According to SevenNet-l3i5 (machine-learned potential), Ta₂LiNaO₆ [R3] ((1,1) superlattice) has a compression modulus of 104 GPa.
According to PET-MAD-S 1.6 (machine-learned potential), GaAlPt₆ [Fm3̄m] ((1,1) superlattice) has a compression modulus of 215 GPa.
According to PET-MAD-S 1.6 (machine-learned potential), Ru₂V₅Ta₅ [Pmma] ((2,2) superlattice) has a compression modulus of 180 GPa.
According to PET-MAD-S 1.6 (machine-learned potential), Pt₃Nb [I4/mmm] has a compression modulus of 210 GPa.
At the MACE-MPA-0 (machine-learned potential) level, In₂SeS [P4/nmm] ((2,2) superlattice) shows a compression modulus of 26 GPa.
According to rVV10, 1T-HfTe2 [P-3m1] has a compression modulus of 29 GPa.
At the GGA-PBEsol level, Co₂RhIrMo₄ [P4/nmm] ((2,2) superlattice) shows a compression modulus of 299 GPa.
At the EAM (force field) level, AgAl [P6̄m2] ((3,3) superlattice) shows a compression modulus of 93 GPa.
According to GGA-PBEsol, MgZnC [P3m1] (3 + 3 superlattice) has a compression modulus of 116 GPa.
At the PET-MAD-S 1.6 (machine-learned potential) level, VWB4 [Pmmm] (1 + 1 superlattice) shows a compression modulus of 252 GPa.
At the GGA-PBEsol level, CdTlAu₂Sc₄ [P4/mmm] ((1,1) superlattice) shows a compression modulus of 89 GPa.
According to GGA-PBEsol, CaF2-type nickel disilicide has a compression modulus of 159 GPa.
According to EAM (force field), Co₆TiTa [P4/nmm] ((2,2) superlattice) has a compression modulus of 186 GPa.
According to SevenNet-0 (machine-learned potential), Ir₅Co₅W₂ [Pmmm] ((1,1) superlattice) has a compression modulus of 272 GPa.
At the PET-OMAD-S (machine-learned potential) level, PbCsP [R3m] shows a compression modulus of 21 GPa.
At the SevenNet-0 (machine-learned potential) level, CuScSi [P6₃/mmc] shows a compression modulus of 99 GPa.
According to PET-OMat-S (machine-learned potential), Zn₂PtY₃ [P4/mmm] has a compression modulus of 71 GPa.
At the GGA-PBEsol level, Cu₂SnIn [P3̄m1] ((2,2) superlattice) shows a compression modulus of 92 GPa.
According to GGA-PBEsol, ZnAuCa [Pnma] has a compression modulus of 70 GPa.
According to PET-OMat-S (machine-learned potential), RhNiAu₂O₄ [R3̄m] ((1,1) superlattice) has a compression modulus of 149 GPa.
At the PET-OMat-S (machine-learned potential) level, InNi₂Cu₂Y [Imm2] ((1,1) superlattice) shows a compression modulus of 113 GPa.
At the PET-OMat-S (machine-learned potential) level, InSmTeSe [R3m] ((1,1) superlattice) shows a compression modulus of 29 GPa.
According to GGA-PBEsol, alpha-uranium disilicide has a compression modulus of 151 GPa.
At the PET-MAD-S 1.6 (machine-learned potential) level, Au₅Ag₅Pt₂ [Pmmm] ((1,1) superlattice) shows a compression modulus of 118 GPa.